Q: What does r2SCAN+rVV10 give for zirconium disulfide (ZrS$_{2}$) in P6$_{3}$mc ((0001) plane strained biaxially by -0.5%) (remark: doubtful: the result may have an error that comes from the set-up or the analysis)?
A: The conduction-band effective mass is 0.74 m₀.

Task: estimate the MGGAC result for RhC$_{6}$N$_{6}$H$_{3}$ in P-31m (remark: doubtful).
Answer: conduction-band effective mass 2.11 m₀